| crystal | space group | case | method | remark | result |
|---|---|---|---|---|---|
| Ca2AlTaO6 | Fm-3m | - | SevenNet-0+D3(BJ) (machine-learned potential) | - | polycrystalline P-wave velocity 7.532 km/s; aggregate shear-wave velocity V_S 4.233 km/s; θ_D from elastic constants 623.6 K |
| Ag6TeSe6 | R-3m | - | PBEsol | - | density of states N(E) averaged over approximately E_F ± 0.4 eV 0.423 states/eV per atom |
| SSeTe2Zr2 | P3m1 | - | rVV10 | - | density of states N(E) averaged over approximately E_F ± 0.2 eV 0.499 states/eV per atom |
| O4SiTi | I-4 | (001) plane strained biaxially by +1.5% | MACE-MPA-0 (machine-learned potential) | doubtful: it relaxed to a cell whose proportions differ from the given one's by over 8% | strain energy per atom 10.06 meV atom⁻¹; average of the two in-plane principal stresses (tension taken as positive) -1.887 GPa |